DFT results

Formula & System & Method & Remark & Activation energy from the adsorbed state [eV] \\
\hline
aminated m-HfO2(001) with 3.8 bridging NH2/nm² and 3.8 bridging OH/nm² & reaction O-H* + MoCl5 → O-MoCl4* + HCl, 1.06 nm² cell & rev-vdW-DF2//r2SCAN+rVV10 & r2SCAN+rVV10 missed its lab check on barriers; the adsorbed molecule has a nearly broken bond; the slab has a lower form & 0.56 \\